DFT results

r²SCAN run on MnSc2Ge2 (100) (No. 127), t_film = 6.5 Å (remark: not the ground state) finished: average nearest-neighbour interatomic distance = 2.657 Å, z_max − z_min of the slab's atomic positions = 5.460 Å, smallest interatomic separation = 2.556 Å
HSE06 run on AgNa2Cl3 (100) (No. 139), t_film = 7.8 Å finished: average nearest-neighbour interatomic distance = 2.649 Å, z_max − z_min of the slab's atomic positions = 6.434 Å, smallest interatomic separation = 2.534 Å
HSE06 run on RbAgO2 (C2/c), (100) surface, 6.5 Å film finished: average nearest-neighbour interatomic distance = 2.212 Å, z_max − z_min of the slab's atomic positions = 4.676 Å, smallest interatomic separation = 1.981 Å
PBEsol run on Ir6MnTi5 (001) (No. 10), t_film = 6.6 Å (remark: not the ground state) finished: average nearest-neighbour interatomic distance = 2.582 Å, z_max − z_min of the slab's atomic positions = 4.579 Å, smallest interatomic separation = 2.503 Å
HSE06 run on BeRbCl3 (010) (No. 36), t_film = 6.9 Å finished: average nearest-neighbour interatomic distance = 2.277 Å, z_max − z_min of the slab's atomic positions = 3.848 Å, smallest interatomic separation = 1.975 Å
r²SCAN run on NiZr4Ge (100) (No. 97), t_film = 9.7 Å finished: average nearest-neighbour interatomic distance = 2.702 Å, z_max − z_min of the slab's atomic positions = 8.267 Å, smallest interatomic separation = 2.616 Å
PBEsol run on Sr3Au2Ge2, (001) film, about 14 Å thick (on the ordered crystal's own axes), with Ca for the outermost Sr finished: average nearest-neighbour interatomic distance = 2.790 Å, out-of-plane distance between the outermost atoms = 12.22 Å, nearest-neighbor distance between a substituted site and the rest of the film = 3.018 Å
r²SCAN run on Zn3Cu2Ta (110) (No. 123), t_film = 8.0 Å finished: average nearest-neighbour interatomic distance = 2.537 Å, z_max − z_min of the slab's atomic positions = 6.135 Å, smallest interatomic separation = 2.483 Å
r²SCAN run on Ti4C3Bi (R-3m), (11-20) surface, 7.9 Å film finished: average nearest-neighbour interatomic distance = 2.166 Å, z_max − z_min of the slab's atomic positions = 7.474 Å, smallest interatomic separation = 1.929 Å
HSE06 run on CdGaAsS (R3m), (11-20) surface, 16.2 Å film finished: average nearest-neighbour interatomic distance = 2.406 Å, z_max − z_min of the slab's atomic positions = 14.65 Å, smallest interatomic separation = 2.259 Å
PBEsol run on Al3Ru2Mg, slab cut parallel to the (110) plane, around 9 Å in thickness, indices relative to the ordered structure's axes, outermost Al exchanged for Ga finished: average nearest-neighbour interatomic distance = 2.577 Å, out-of-plane distance between the outermost atoms = 7.175 Å, nearest-neighbor distance between a substituted site and the rest of the film = 2.532 Å
HSE06+D3 run on PtSe2Br2 (No. 12), 2D slab, layer count 2 finished: average nearest-neighbour interatomic distance = 2.428 Å, out-of-plane distance between the outermost atoms = 11.90 Å, average spacing between neighboring layers = 7.238 Å
r²SCAN run on Cu4AgPt2 (11-20) (No. 160), t_film = 5.4 Å finished: average nearest-neighbour interatomic distance = 2.486 Å, z_max − z_min of the slab's atomic positions = 4.359 Å, smallest interatomic separation = 2.386 Å
r²SCAN run on half-Heusler IrZrAs (110), t_film = 17.2 Å finished: average nearest-neighbour interatomic distance = 2.603 Å, z_max − z_min of the slab's atomic positions = 15.22 Å, smallest interatomic separation = 2.478 Å
HSE06 run on Al2Ga3InN6 (100) (No. 5), t_film = 14.4 Å finished: average nearest-neighbour interatomic distance = 1.896 Å, z_max − z_min of the slab's atomic positions = 13.09 Å, smallest interatomic separation = 1.791 Å
PBEsol run on Al4Mn5Ta (101) (No. 123), t_film = 11.7 Å finished: average nearest-neighbour interatomic distance = 2.512 Å, z_max − z_min of the slab's atomic positions = 11.32 Å, smallest interatomic separation = 2.426 Å
r²SCAN run on AlRh2Mo (110) (No. 123), t_film = 9.9 Å finished: average nearest-neighbour interatomic distance = 2.545 Å, z_max − z_min of the slab's atomic positions = 8.404 Å, smallest interatomic separation = 2.470 Å
PBEsol run on Co5Mn (101) (No. 123), t_film = 11.9 Å (remark: doubtful) finished: average nearest-neighbour interatomic distance = 2.392 Å, z_max − z_min of the slab's atomic positions = 10.95 Å, smallest interatomic separation = 2.331 Å
PBEsol run on ordered InAs0.6Sb0.4 (100) (No. 12), t_film = 9.3 Å finished: average nearest-neighbour interatomic distance = 2.771 Å, z_max − z_min of the slab's atomic positions = 9.889 Å, smallest interatomic separation = 2.672 Å
r²SCAN run on NiHfGe (10-10) (No. 186), t_film = 14.0 Å finished: average nearest-neighbour interatomic distance = 2.474 Å, z_max − z_min of the slab's atomic positions = 12.95 Å, smallest interatomic separation = 2.368 Å
PBEsol run on Ni6PdFe3 (010) (No. 11), t_film = 8.1 Å finished: average nearest-neighbour interatomic distance = 2.424 Å, z_max − z_min of the slab's atomic positions = 6.466 Å, smallest interatomic separation = 2.396 Å
r²SCAN run on CaBaSb (100) (No. 129), t_film = 7.4 Å finished: average nearest-neighbour interatomic distance = 3.304 Å, z_max − z_min of the slab's atomic positions = 6.220 Å, smallest interatomic separation = 3.147 Å
PBEsol run on Zr2MnRh, (110) film, about 11 Å thick, with Ni for the outermost Mn finished: average nearest-neighbour interatomic distance = 2.675 Å, out-of-plane distance between the outermost atoms = 9.130 Å, nearest-neighbor distance between a substituted site and the rest of the film = 2.564 Å
r²SCAN run on ZnPtSr (10-10) (No. 189), t_film = 6.3 Å finished: average nearest-neighbour interatomic distance = 2.772 Å, z_max − z_min of the slab's atomic positions = 5.264 Å, smallest interatomic separation = 2.641 Å